clean Ir(111) surface, surface Ir atom (bonded to 9 Ir, and to Xe of the adsorbate; level with the adsorbate-free surface's top heavy atom) beside reacted XeF2 (split into Xe (on Ir) and 2 × F (on Ir)), coverage = 0.98/nm2 | RPBE ΔSCF on r2SCAN+rVV10 geometries (remark: its lab check passed, but had no case like this; other products may be lower) | Ir 4f7/2 binding energy (referenced to the Fermi level, calibrated to one measured line) 60.36 eV | Ir 4f7/2 binding energy shift relative to the substrate peak -0.45 eV